Simulation summary

According to LDA, a $\mathrm{V_{Sn}}$ (q = 0) center (site 1 of 2) in SnSi$_{5}$ [Fmm2] (36-atom cell) has a net spin moment of the cell of 0.000 μB and a largest spin moment on one atom of 0.000 μB.
According to PBE, a $\mathrm{V_{Ca}}$ (q = 0) center in CuCaF$_{4}$ [I4/mcm] (24-atom cell) has a net spin moment of the cell of 2 μB and a largest spin moment on one atom of 0.358 μB.
At the r²SCAN level, Nb substituting for Hf (4-fold site) in Hf2IrAgSn2 [R3m] (1 in 8) (remark: doubtful: the moment doesn't fit the electron count, so bands are partly filled on this k-mesh) shows a net spin moment of the cell of 0.800 μB and a largest spin moment on one atom of 0.645 μB.
At the HSE06 level, a $\mathrm{V_{Sc}}$ (q = 0) center (site 3 of 3) in AlGaSc$_{3}$N$_{5}$ [Cm] (30-atom cell) (remark: doubtful) shows a net spin moment of the cell of 1 μB.
According to PBE, a $\mathrm{Bi_{Ge}}$ center in beta-germanium(IV) nitride (1 in 12) (remark: doubtful) has a net spin moment of the cell of 0.500 μB and a largest spin moment on one atom of 0.066 μB.
At the PBE level, a $\mathrm{V_{Sn}}$ (q = 0) center (site 2 of 2) in Sn$_{2}$Ge$_{3}$SiN$_{8}$ [Pm] (28-atom cell) (remark: doubtful) shows a net spin moment of the cell of 4.001 μB.
At the HSE06 level, Pb incorporated on the In sublattice in hexagonal AlGaIn2O6 [P-6m2] (substitution level 1/8) (remark: doubtful) shows a net spin moment of the cell of 0.500 μB and a largest spin moment on one atom of 0.167 μB.
At the PBE level, a $\mathrm{V_{O}}$ (q = 0) center in zinc chromite (ZnCr$_{2}$O$_{4}$) [I4$_{1}$/amd] (28-atom cell) shows a net spin moment of the cell of 0.000 μB and a largest spin moment on one atom of 2.353 μB.
At the r²SCAN+D3(BJ)-ATM level, a $\mathrm{V_{Mg}}$ (q = 0) center in ordered Cd$_{0.5}$Mg$_{0.5}$Te [P3m1] (36-atom cell) (remark: doubtful: the moment doesn't fit the electron count, so bands are partly filled on this k-mesh) shows a net spin moment of the cell of 0.500 μB and a largest spin moment on one atom of 0.057 μB.
According to PBEsol, a $\mathrm{V_{B}}$ (q = 0) center in AlGa$_{2}$BN$_{4}$ [Pm] (32-atom cell) (remark: doubtful) has a net spin moment of the cell of 3 μB.
According to PBE, a $\mathrm{V_{Ga}}$ (q = 0) center (site 2 of 2) in Al$_{2}$Ga$_{2}$InN$_{5}$ [Cm] (30-atom cell) has a net spin moment of the cell of 3 μB and a largest spin moment on one atom of 0.755 μB.
At the PBE+D2 level, a $\mathrm{Ga_{i}}$ (q = 0) center in AlGa$_{2}$In$_{3}$P$_{6}$ [P3m1] (36-atom cell) (remark: doubtful) shows a net spin moment of the cell of 0.001 μB and a largest spin moment on one atom of 0.000 μB.